Calculated properties

Q: What does DFT-r2SCAN give for RuNi₂Cu (P-6m2, no. 187) (+1% biaxial strain in the (11-20) plane)?
A: The volume is 12 Å³ per atom.

Task: estimate the HISS result for CuAgS₄O₁₀ (P-1, no. 2) (on the lattice of CuAgSe4O10).
Answer: theoretical smallest direct gap 1.673 eV and largest spin moment on one atom 0.754 μB

Q: What does DFT-HSE06 give for CaAg4P2 (Cmmm) (-1.6% biaxial strain in the (001) plane)?
A: The volume is 18 Å³ per atom.

Q: What does DFT-PBEsol give for LiTaSe2 (P-6m2)?
A: The formation energy is -1.0 eV per atom.